RPBE gives Zn2STe (space group R3m) a B0 of 49 GPa.
DFT-LDA gives fcc rhodium metal a B0 of 319 GPa. As measured, it has a bulk modulus of 264.78 GPa (298 K).
MACE-MPA-0 (machine-learned potential) gives rhombohedral TiW2NbCo8 (space group R3m) a B0 of 216 GPa.
PET-MAD-S 1.6 (machine-learned potential) predicts that Ga3InN4 (space group P-43m) has a B0 of 175 GPa.
WC predicts that rock-salt lanthanum monotelluride has a B0 of 63 GPa. Measurements on it find a bulk modulus of 60.6 GPa.
SevenNet-0 (machine-learned potential) gives orthorhombic PVO4 (space group Cmmm) (remark: not the ground state) a B0 of 260 GPa.
PET-OMat-S (machine-learned potential) predicts that tetragonal Pb2TiRuO6 (space group P4/mmm) has a B0 of 167 GPa.
MACE-MPA-0 (machine-learned potential) gives trigonal TiAgAl (space group P3m1) a B0 of 94 GPa.